DFT results

Calculations on delafossite CuEuO2 with DFT (r2SCAN) yield a log moment slope with log volume of 0.23 and a hydrostatic bulk modulus of 104 GPa.
Calculations on Cu2AgGeF8 (P-1, no. 2) with r2SCAN+U yield a states at the Fermi level of 0.44 per eV per atom.